DFT results

Zr on La's site in La2MgTiO6 (P21/c) was studied in r2SCAN with HSE06 band edges (remark: further charges may be stable), where its E(+/0) - E_VBM equals 3.96 eV and its E_CBM - E(+/0) equals 0.98 eV.
a Sr4RhTaO8(110) slab (Cmmm) (terminated by half a plane of Rh over Sr) was studied in r2SCAN meta-GGA, where its surface energy γ equals 1.35 J/m2.
Within HSE06 hybrid DFT, a BaCu2GeS4(10-10) slab (P3_121) (terminated by half a plane of S over Ge, from the bulk band edges) is found to have an ionization potential (IP) of 5.32 eV.
A random solid solution of Cr0.5Ni0.5B (Cmcm) was studied in r2SCAN meta-GGA, where its ΔH_mix equals 48.9 meV per atom, its ΔH_mix/[x(1 − x)] equals 0.391 eV per shared site, its volumetric mass density equals 6.70 g/cm^3 and its unit-cell volume increase over the Vegard value equals 1.4 %.
Within r2SCAN meta-GGA, a GeV4S8(001) slab (I-4m2) (terminated by 4 S over 2 V) is found to have a direction-averaged surface stress (tensile positive) of 0.7 N/m.
Within r2SCAN with HSE06 band edges, O vacancy in BaCa2Ti2O7 (I4/mmm) (site 4e at 0 0 0.3) (remark: further charges may be stable; The perfect crystal gains by a distortion that a defect or a carrier set off in another calculation, so it is probably unstable at 0 K, and these numbers are for the undistorted form) is found to have an E(2+/+) - E_VBM of 3.25 eV, an E_CBM - E(2+/+) of 0.00 eV, an E(+/0) - E_VBM of 3.25 eV and an E_CBM - E(+/0) of 0.00 eV.
a Zr4CuP(100) slab (P4/mcc) (terminated by Zr over Zr and P) was studied in r2SCAN meta-GGA, where its workfunction equals 3.40 eV.
a CaLaRh2N2(001) slab (P-4m2) (terminated by half a plane of Ca over RhN) was studied in r2SCAN meta-GGA, where its direction-averaged surface stress (tensile positive) equals 0.0 N/m.
Se on the Cd site in spinel CdSc2Se4 was studied in r2SCAN+rVV10 with HSE06 band edges (remark: further charges may be stable), where its free-to-bound emission linewidth at 300 K (electron capture in charge state +1) equals 0.35 eV.
An As-site vacancy in MgSnAsP (I2_12_12_1) (in the growth that favours it most) was studied in r2SCAN+rVV10 with HSE06 band edges, where its E_form at the VBM (q = +3) equals 1.74 eV, its E_form at the VBM (q = +1) equals 1.28 eV, its E_form at the VBM (q = 0) equals 1.87 eV and its E_form at the VBM (q = -1) equals 2.73 eV.
Within r2SCAN meta-GGA, a DyMn12(110) slab (I-4m2) (terminated by 2 Mn over 2 Mn and 2 Mn) is found to have a workfunction of 4.03 eV.
Within r2SCAN meta-GGA, the (10-1) surface of CaLa2PtO6 (P21/c) (ending in O over O, O and La, from the bulk band edges) is found to have an E_vac − E_CBM of 2.01 eV.